First-principles data

tetragonal P42/nmc phase of ZrO2 with 6.25% Ce on cation sites, the dopants filling neighbouring cation planes one after another, planes normal to the polar phase's b axis, Zr30Ce2O64 periodic cell, no epitaxial constraint, relaxed lattice; LDA (remark: the same calculation in r2SCAN+rVV10 missed its lab check); mean static permittivity (at fixed strain) 39.1; lowest principal static permittivity (at fixed strain) 21.9; middle principal static permittivity (at fixed strain) 47.3; highest principal static permittivity (at fixed strain) 48.2
Y/Ta co-substituted rutile TiO2 (1 Y and 1 Ta per 8 f.u., each replacing one Ti), most stable configuration found, fully relaxed cell, monoclinic Cm, parent rutile axes with a ≤ b, monodomain, constant strain, T = 0 K; LDA (remark: the same calculation in r2SCAN+rVV10 missed its lab check; the cell is polar, so this may be a frozen ferroelectric's response; undoped rutile TiO2 comes out much too soft); mean static permittivity 113; static permittivity along a 119; static permittivity along b 119; static permittivity along c 99.6
perovskite (CaTiO3)_8 cell with La occupying 2 of the Ca positions and 1 more left vacant, lowest arrangement found, stress-free, space group Pmm2, pseudocubic axes a ≤ b ≤ c, single domain at 0 K and fixed strain; LDA (remark: the same calculation in r2SCAN+rVV10 missed its lab check; the perovskite cell's tilts and polarity may come from its cation order; the cell is polar, so this may be a frozen ferroelectric's response; r2SCAN+rVV10 overestimates undoped CaTiO3's permittivity); mean static permittivity 91.8; static permittivity along a 139; static permittivity along b 87.1; static permittivity along c 49.4
P42/nmc tetragonal Hf0.5Zr0.5O2, Ca on 3.12% of cation sites, compensating O vacancies on 1.56% of O sites, Zr16Hf15CaO63 SQS supercell, one configuration, matched to the polar phase's (001) plane at -1% biaxial strain, own lowest-energy orientation; LDA (remark: the same calculation in r2SCAN+rVV10 missed its lab check); mean static permittivity (at fixed strain) 41.5; static permittivity normal to the film (at fixed strain, with its fourfold axis in the film's plane) 53.8; lowest principal static permittivity (at fixed strain) 20.3; middle principal static permittivity (at fixed strain) 49.8; highest principal static permittivity (at fixed strain) 54.4